talmessite (Ca₂MgH₄As₂O₁₀) by MACE-MPA-0 (machine-learned potential) -> VRH shear modulus G 38.73 GPa, Young's modulus E in the Hill approximation 99.30 GPa, Poisson's ratio from the Hill-averaged bulk and shear moduli 0.282, longitudinal sound velocity v_l (polycrystalline) 6.188 km/s, transverse wave speed c_T in a polycrystalline solid 3.411 km/s, θ_D from elastic constants 509.1 K
NaSr₂SiI [P4mm, #99], [001] axis strained uniaxially by +2% by DFT-PBEsol -> lattice parameter a 6.073 Å, c-axis length 5.802 Å, ρ 2.741 g/cm3, mean nearest-neighbour (NN) spacing 3.035 Å, shortest Sr–neighbor distance in the first coordination shell 3.059 Å, longest Sr–neighbour distance in the first coordination sphere 3.411 Å
tin diselenide (SnSe₂) [Fd3̄m, #227], fixed SnS₂ cell by PET-OMat-S (machine-learned potential) (remark: without LO-TO splitting) -> ω_max(Γ) 238 1/cm
TiPtSi [F4̄3m, #216], [001] axis strained uniaxially by -1% by RPBE -> calculated energy band gap 0.83 eV